LDA run on AlGaPN (Pmm2) finished: formation energy from the elements = -0.59 eV per atom
HSE06 run on Hg4ZnSe2Te3 (R3m), -1% biaxial strain in the (11-20) plane finished: calculated energy gap = 0.00 eV
r2SCAN run on CoFe2Si (F-43m), at the lattice parameters of Fe2CoGe finished: mean nearest-neighbor separation = 2.465 angstrom, average Si-site bond length (8 nearest neighbors) = 2.465 angstrom
PET-OMat-S (machine-learned potential) run on Mn3BeSe4 (R3m) (remark: not the ground state) finished: B0 = 48 GPa
LDA run on ordered Cd0.5Hg0.25Zn0.25Te (P3m1) finished: lowest Γ-point phonon frequency excluding acoustic modes (imaginary reported as negative) = 19.83 cm⁻¹
PBEsol run on NbTi3Hf2N6 (P-3m1) finished: cell volume per atom = 10.2 Å3/atom
r2SCAN+SOC run on Sn4Cu2Pd (R-3m) finished: formation energy from the elements = -0.10 eV per atom
HSE06 run on A15 Cr3Ge, (111) in-plane biaxial strain of -4.5% finished: calculated energy gap = 0.00 eV [measured: unstrained Cr3Ge (A15, Pm-3n): band gap = 0 eV (a metal, no gap)]
HSE06 run on GaBiF6 (R-3) (remark: doubtful) finished: average electron effective mass = 0.69 m_e
PBEsol run on SbRuO3 (R3c) finished: cell volume per atom = 11.3 Å3/atom
PBEsol run on Ba2ReH7 (Cm), -0.8% biaxial strain in the (001) plane (remark: without LO-TO splitting) finished: highest optical phonon frequency at Γ = 2005 cm⁻¹
LDA+SOC run on SnSc2 (P6_3/mmc), at the lattice parameters of Ti2Sn finished: density of states within about 0.2 eV of the Fermi energy = 1.304 states/eV per atom